Calculated properties

Q: What does rVV10 give for ZnSn3O4 (zinc tin oxide) (P4mm) (remark: doubtful)?
A: The effective mass of electrons is 0.73 m_0.

Task: estimate the r²SCAN result for Be2ZnF6 (beryllium zinc fluoride) (C222) (under biaxial strain of +0.8% in the (001) plane).
Answer: effective mass of electrons 0.77 m_0

Task: estimate the rev-vdW-DF2 result for Ge2SSe (P21/m).
Answer: effective mass of electrons 0.26 m_0

Q: What does mBJ give for Y2InN3 (P-3m1)?
A: The effective mass of electrons is 0.52 m_0.